Simulation summary

We ran r²SCAN+rVV10 on the reaction Hf(OtBu)4 → C16H35HfO4* + H* (by C-H scission; Hf(OtBu)4 = tetrakis(tert-butoxo)hafnium) at a full inhibitor layer of 3-hexyne (bound by hexyne → C6H9* + ½ H2; 3.4 per nm²), less one molecule per cell, on pristine W(110) (simulation cell cross-section 1.48 nm²) (remark: an unconfirmed saddle) and found that its Bader charge of the reacting W atom at the transition state is 0.19 e, its Bader charge of the reacting C atom at the transition state is -0.30 e and its Bader charge of the reacting H atom at the transition state is -0.11 e.